transition-state theory on rev-vdW-DF2//r²SCAN+rVV10 run on clean Si(001)-2×1, strained by +1.5% in its plane, reaction AsH3(g) → AsH2* + H* (dissociative adsorption) at the two atoms of one dimer (bare Si and bare Si), 2.44 nm² cell (remark: r2SCAN+rVV10 missed its lab check on barriers) finished: log10 of the rate constant of crossing the barrier in s⁻¹ (from the adsorbed state, 800 °C) = 10.5, log10 of the rate constant of crossing the barrier in s⁻¹ (from the adsorbed state, 1000 °C) = 10.9
transition-state theory on ωB97M-V//r²SCAN+rVV10 with a CCSD(T) cluster correction run on α-cristobalite SiO2(101) with 4.9 single silanols per nm², etch step (*CH2)2(*O)SiF + HF(g) + HF(g) → (*CH2)(*O)SiF2 + *CH3 + HF(g) (HF breaking the Si-C back bond, with a second HF as the proton's relay; CH2 in place of two of the site's O neighbours), 1.63 nm² cell (remark: r2SCAN+rVV10 missed its lab check on barriers) finished: log10 of the rate constant of crossing the barrier in s⁻¹ (from the adsorbed state, 25 °C) = -34.3, log10 of the rate constant of crossing the barrier in s⁻¹ (from the adsorbed state, 250 °C) = -14.3, log10 of the rate constant of crossing the barrier in s⁻¹ (from the adsorbed state, 600 °C) = -3.7
r2SCAN run on GaN (wurtzite), La content 16.7% of cation sites, (0001) film, +1% biaxial strain, one Ga₄₀La₈N₄₈ SQS (remark: not checked against measurements) finished: electromechanical coupling kt² = 2.6 %
ωB97M-V//PBE0-D3(BJ) in PySCF run on the gas-phase reaction GaH2Me → GaH + CH4 (remark: not checked against measurements) finished: reaction enthalpy at 298 K = 51.0 kJ/mol
ωB97X-D3(BJ) run on gaseous YOCl, name: chlorooxoyttrium finished: Y-O distance = 1.797 Å, Y-Cl distance = 2.500 Å, Cl-Y-O angle = 121 degrees
r²SCAN+rVV10 run on glassy Ta₂O₅, one H2 molecule, at one supercell's bottleneck, ringed by 5 Ta and 5 O atoms and centred 1.69 Å from the nearest atom of the empty host, with a closest H–O contact of 1.92 Å (remark: a learned potential made the glass) finished: length of the hop over the barrier = 6.4 Å, largest net move of an atom of the glass in the hop over the barrier = 0.5 Å, barrier of that single hop from its shallower side (at coarser settings) = 1.06 eV, barrier of that single hop from its deeper side (at coarser settings) = 1.39 eV
r2SCAN run on amorphous In-Zn oxide (In:Zn = 1:1), O atom (neighbours Zn at 2.06 Å (which has 4 O), Zn at 2.07 Å (5 O), In at 2.07 Å (5 O), In at 2.19 Å (5 O); 2.52 Å from the defect) at an O vacancy (charge +2; the missing O was bonded to 3 In and 1 Zn; nearest metals Zn at 2.1 Å, In at 2.4 Å, In at 2.6 Å, In at 2.7 Å and Zn at 2.8 Å) (remark: such values missed their lab check; a learned potential made the glass) finished: quadrupole coupling C_Q of ¹⁷O = 2.28 MHz, field-gradient asymmetry η = 0.75
rev-vdW-DF2 run on substitutional Cu impurity at a lattice site 4.2 Å beneath the (0001) surface of Ru (remark: this method missed its lab check on pure metals) finished: substitution energy (Cu taken from solid Cu, Ru returned to solid Ru) = 0.83 eV